Compound & System & Method & Remark & E$_t$ − E$_v$ (-1/-2), a-In$_3$GaZn$_2$O$_8$ [eV] \\
\hline
extra O atom at an interstitial site near the amorphous Al$_2$O$_3$/amorphous In$_3$GaZn$_2$O$_8$ interface & 2.7 Å into the amorphous In3GaZn2O8 from interface 1, bonded to 1 In + 1 O + 1 Zn at charge +1, bonded to 2 Ga + 1 In at charge -2 & HISS & one site in one model; a metastable level in HSE06; not converged with the cell's size; the same calculation in HSE06 missed its lab check & 1.43 \\